First-principles data

Within r²SCAN+rVV10, an isolated Mo adatom on Cu(111) with 25% Pt in the top layer (remark: the added element's arrangement is assumed) is found to have a closest Cu separation at the diffusion saddle point (lowest-barrier hop) of 2.47 Å, a height above the topmost atom of the clean surface at the saddle point of the lowest-barrier hop of 1.99 Å, a q_Bader at the saddle point of the easiest hop of 0.52 e and an absolute value of the Hirshfeld-projected spin moment on the adatom, easiest-hop TS of 4.22 μ_B.